{"compound": "HfSiO4", "space_group": "I41/amd", "system": "Al on Si's site next to interstitial H, charge +1, spin 1/2, about C1 symmetry, nucleus: Al with 4 O at 1.68 to 1.81 Å, part of the defect, 1.81 Å from the atom with the most spin", "method": "hybrid DFT (HSE06)", "remark": "the isotropic part lacks core polarization", "smallest-magnitude principal component of A(²⁷Al) [MHz]": -17.8, "principal ²⁷Al hyperfine coupling of second-largest magnitude [MHz]": -21.8, "principal ²⁷Al hyperfine coupling of largest magnitude [MHz]": -22.6}
{"compound": "gallium zinc oxide (amorphous, 1 Ga per 5 Zn)", "system": "Ga atom (neighbours O at 1.80, 1.83 and 1.89 Å; H at 1.58 Å; nearest metal Zn at 2.82 Å; 1.58 Å from the defect) at an O vacancy holding one H (charge 0; as H on metal; the missing O was bonded to 2 Ga and 1 Zn; nearest metals Ga at 1.8 Å, Ga at 1.8 Å, Zn at 1.9 Å, Zn at 3.3 Å and Zn at 3.4 Å)", "method": "DFT (r2SCAN)", "remark": "a learned potential made the glass; it may ionize in a larger cell; this form is never the stable one in HSE06", "N_s↑ − N_s↓ in the atom's PAW sphere [electrons]": 0.001, "p-electron spin moment of the atom within its PAW sphere [electrons]": 0.006, "d-orbital spin population in the atom's PAW sphere [electrons]": 0.009}
{"compound": "aqueous oxidation of the Si-Si bond of SiH(OSiH3)(SiH3)-SiH3 (a cluster model of silicon's native oxide) by H2SO5", "system": "3 further explicit waters, etchant at 1 mol/L, its parts already together, an alternative to the lowest path found, one-step oxidation", "method": "PBE0-D3(BJ)/SMD//B3LYP-D4", "remark": "this method missed its lab check", "effective activation Gibbs energy at 25 °C (maximum rise above the lowest preceding minimum, reactants included) [kJ mol⁻¹]": 101.2}
{"compound": "GaP(110) surface without adsorbates", "system": "reaction N (adatom) + P (top layer) → N (top layer) + P (adatom) (incorporation of an adatom), 1.25 nm² cell", "method": "r2SCAN+rVV10", "average N adatom–substrate bond length [Å]": 1.73}
{"compound": "AlMo3", "space_group": "Pm-3n, no. 223", "system": "K-on-Al substitution", "method": "DFT (r2SCAN)", "remark": "not checked against measurements", "heat of solution of potassium (references: bulk K and bulk Al) [eV]": 8.68}
{"compound": "amorphous In-Ga-Zn-O (In:Ga:Zn = 2:3:1)", "system": "O atom (bonded to 3 In; 2.80 Å from the defect) at interstitial H (charge -1; as a hydroxyl; nearest metals Zn at 2.3 Å, Zn at 2.4 Å, In at 2.6 Å, Ga at 2.6 Å and Ga at 2.7 Å)", "method": "DFT (r2SCAN)", "remark": "not checked against measurements; a learned potential made the glass; metals trap two of the electrons, and in HSE06 such forms are almost never as stable as charge +1; includes a lasting rearrangement of the glass; without the cell's charged background, about 0.2 eV higher per unit of positive charge; with the core hole its sign may differ", "O 1s XPS binding energy shift (initial-state approximation) referenced to the mean of all O sites in the defect-free film [eV]": -0.52, "initial-state chemical shift of the O 1s XPS binding energy from the same atom's defect-free value [eV]": -0.11}
{"compound": "4H-carborundum", "system": "defect pair of a S-on-C substitution and a Ga-on-Si substitution, 4H polytype, charge 0, spin 1/2, on the hexagonal site of C and the hexagonal site of Si, about C1 symmetry, nucleus: C with 4 Si at 1.84 to 1.89 Å, 1.84 Å from the atom with the most spin", "method": "PBEsol on HSE06 geometries", "remark": "may not be the lowest state of this charge; the cell is far too small for this state; sensitive to the k-mesh; rough, as it's sensitive to the k-mesh", "A_iso(¹³C) [MHz]": 40.2, "anisotropic ¹³C HFC A_aniso (A∥ = A_iso + 2A_aniso) [MHz]": -0.29}
{"compound": "cobalt interstitial in amorphous MgSiO3", "system": "charge 0, mean over cells", "method": "DFT (r2SCAN)", "remark": "not checked against measurements; a learned potential made the glass", "diffusion barrier for 10 Å of travel starting at the global-minimum site [eV]": 1.43}
{"compound": "bare InP(110)", "system": "surface In atom (bonded to 3 P, and to O of the adsorbate; 2.6 Å below the adsorbate-free surface's top heavy atom) beside reacted RuO4 (split into O3Ru (on In and P) and O (on In and P)), coverage 0.68 per nm²", "method": "PBEsol ΔSCF on r2SCAN+rVV10 geometries", "remark": "its lab check passed, but had no case like this; its calibration, in a metal, may not carry over; other products may be lower", "In 3d5/2 binding energy (referenced to the vacuum level of the adsorbate-free surface, calibrated to one measured line) [eV]": 449.31}
{"compound": "gallium monoarsenide (GaAs)", "system": "defect pair of a vacancy on the Ga sublattice and a Sn-on-Ga substitution, charge -1, spin 1/2, about C1 symmetry, nucleus: As with 3 Ga at 2.42 to 2.45 Å, 3.66 Å from the atom with the most spin", "method": "hybrid DFT (HSE06)", "remark": "probably depends on the cell's size; sensitive to the k-mesh; the isotropic part lacks core polarization; in a test radical the isotropic part was over 25% off the all-electron value", "smallest-magnitude principal value of the ⁷⁵As hyperfine tensor [MHz]": 69.7, "intermediate-magnitude principal value of the ⁷⁵As hyperfine tensor [MHz]": 71.1, "⁷⁵As principal hyperfine coupling constant of largest magnitude [MHz]": 113}
{"compound": "Ge4Se3S", "space_group": "P-1", "system": "interstitial Ag, an ordered alloy", "method": "hybrid DFT (HSE06)", "remark": "a lower state may be missing; less sure for a partly filled d or f shell; this method missed its lab check", "charge-state transition level (+1/-1) referenced to the VBM [eV]": 1.02, "charge-state transition level (+1/-1) under the CBM [eV]": 0.44}
{"compound": "the gas-phase protolysis Nb(N(CH3)2)5 + CH3OH → Nb(N(CH3)2)4(CH3O) + HN(CH3)2", "method": "r2SCAN-D4//ωB97X-D3(BJ)", "remark": "the same calculation in ωB97M-V missed its lab check on transition metals' reaction enthalpies", "298 K reaction enthalpy [kJ mol⁻¹]": -57.7}
{"compound": "bare hexagonal-structure La2O3(0001) slab", "system": "band of the La-O stretch of O bonded to La and Mo (mixed with the Mo-O stretch of O bonded to three La and Mo; the higher in wavenumber of 2 such; one mode per cell) at the reacting site after the step MoO2Cl2 → MoO2Cl* + Cl*, 1.2 nm² cell", "method": "rev-vdW-DF2", "remark": "such values missed their lab check in r2SCAN+rVV10; the product may have lower forms", "ν̃_harm [cm^-1]": 450}
{"compound": "hydroxylated bixbyite In2O3(111) surface with 3.4 bridging OH groups per nm²", "system": "C atom (in C5HF6O2; bonded to 3 F and C; C-F 1.32 to 1.35 Å, C-C 1.55 Å) of reacted hexafluoroacetylacetone (enol) (split into C5HF6O2 (on In) and H (on O)), coverage 0.56 per nm²", "method": "HSE06 ΔSCF on r2SCAN+rVV10 geometries", "remark": "its lab check passed, but had no case like this; other products may be lower; less sure, as electrons probably drifted into a level that the hole pulls down", "C 1s binding energy (referenced to the vacuum level of the adsorbate-free surface, calibrated to one measured line) [eV]": 297.06}
{"compound": "amorphous In-Ga-Zn-O (In:Ga:Zn = 2:1:2)", "system": "In atom (bonded to 5 O; 3.16 Å from the defect) at interstitial H (charge +1; as a hydroxyl; nearest metals Zn at 2.5 Å, Zn at 2.5 Å, Ga at 2.5 Å, In at 2.7 Å and In at 3.2 Å)", "method": "LAK on r2SCAN geometries", "remark": "such values missed their lab check, which had only other elements; a learned potential made the glass", "¹¹⁵In C_Q [MHz]": -257}
{"compound": "hydrolysis of SiF3–OSi(OH)F2 (a cluster mimicking SiO2) at the Si–O bond promoted by H3PO4(aq)", "system": "3 further explicit waters, etchant at 1 mol/L, associative path", "method": "LC-ωPBE-D3(BJ)/SMD//B3LYP-D4", "remark": "this method missed its lab check; the change with temperature is unreliable; a lower path may exist", "base-10 logarithm of the per-bond Eyring rate in s⁻¹ at 80 °C and an etchant concentration of 1 mol L⁻¹": 4.5, "base-10 logarithm of the per-bond Eyring rate in s⁻¹ at 160 °C and an etchant concentration of 1 mol L⁻¹": 4.7}